We ran LAK on r2SCAN+rVV10 geometries on hexagonal WSe2 (2H, P63/mmc) with 12.5% Nb occupancy of the W site (2.0×10²¹ Nb atoms/cm³) (non-SOC calculation, bulk layered phase, ordered array of charge-neutral dopants, undoped lattice constants from r2SCAN+rVV10) (remark: not checked against measurements) and found that its projection of the CBM state onto Nb is 3.1 % and its conduction band edge spin splitting (minority minus majority) is 0.014 eV. We ran LAK on r2SCAN+rVV10 geometries on 2H-MoSe2 (P63/mmc) with Nb on 12.5% of the Mo sites (2.0×10²¹ cm⁻³) (bulk layered crystal, periodic array of neutral dopants, at the undoped r2SCAN+rVV10 lattice, no spin-orbit coupling) (remark: not checked against measurements) and found that its projection of the CBM state onto Nb is 2.1 % and its conduction band edge spin splitting (minority minus majority) is 0.021 eV. When β-Ga2O3 (C2/m) with Nb on 4.17% of the Ga sites (1.6×10²¹ cm⁻³) (periodic array of neutral dopants, site beside 6 O, at the undoped r2SCAN lattice, site symmetry m, no spin-orbit coupling) is calculated with TASK on r2SCAN geometries (remark: not checked against measurements; dopant states pin the Fermi level, so the carrier count is an estimate), the projection of the CBM state onto Nb is 2.7 % and the conduction band edge spin splitting (minority minus majority) is 0.030 eV. When R3m-phase InGaZnO4 doped on the In site at Nb/(Nb + In) = 11.1 at.% (1.4×10²¹ Nb atoms/cm³) (crystal with separate Ga and Zn layers, neutral dopants in a periodic supercell, undoped r2SCAN lattice parameters, Cs site symmetry, without SOC) is calculated with r²SCAN (remark: not checked against measurements; another form is close in energy, and other methods may prefer it), the projection of the CBM state onto Nb is 2.7 % and the conduction band edge spin splitting (minority minus majority) is 0.038 eV. When SnO2 (P42/mnm) with a substitutional niobium concentration of 1.7×10²¹ cm⁻³ (6.25% of the tin positions) (neutral dopants in a periodic supercell, undoped r2SCAN lattice parameters, without SOC) is calculated with TASK on r2SCAN geometries (remark: not checked against measurements; dopant states pin the Fermi level, so the carrier count is an estimate), the projection of the CBM state onto Nb is 6.2 % and the conduction band edge spin splitting (minority minus majority) is 0.056 eV. When R3m-phase InGaZnO4 doped on the In site at Nb/(Nb + In) = 25 at.% (3.1×10²¹ Nb atoms/cm³) (crystal with Ga and Zn in separate layers, periodic array of neutral dopants, at the undoped r2SCAN lattice, site symmetry 3m, no spin-orbit coupling) is calculated with TASK on r2SCAN geometries (remark: not checked against measurements; another form is close in energy, and other methods may prefer it; dopant states pin the Fermi level, so the carrier count is an estimate), the projection of the CBM state onto Nb is 9.4 % and the conduction band edge spin splitting (minority minus majority) is 0.194 eV. We ran LAK on r2SCAN geometries on heavily doped β-Ga2O3 (C2/m) in which Nb occupies 2.5% of the Ga positions (N_Nb = 9.5×10²⁰ cm⁻³) (ordered array of neutral impurities, 6 nearest-neighbor O, pure host's r2SCAN lattice, local symmetry Cs, spin-orbit coupling neglected) (remark: not checked against measurements; dopant states pin the Fermi level, so the carrier count is an estimate) and found that its projection of the CBM state onto Nb is 2.8 % and its conduction band edge spin splitting (minority minus majority) is -0.005 eV. We ran LAK on r2SCAN geometries on ZnO (P63mc) with Nb on 6.25% of the Zn sites (2.6×10²¹ cm⁻³) (periodic array of neutral dopants, at the undoped r2SCAN lattice, no spin-orbit coupling) (remark: not checked against measurements) and found that its projection of the CBM state onto Nb is 2.3 % and its conduction band edge spin splitting (minority minus majority) is 0.073 eV. When SnO2 (P42/mnm) with Nb on 3.12% of the Sn sites (8.6×10²⁰ cm⁻³) (periodic array of neutral dopants, at the undoped r2SCAN lattice, no spin-orbit coupling) is calculated with r²SCAN (remark: not checked against measurements; its carriers are neither clearly free nor bound), the projection of the CBM state onto Nb is 0.7 % and the conduction band edge spin splitting (minority minus majority) is 0.008 eV.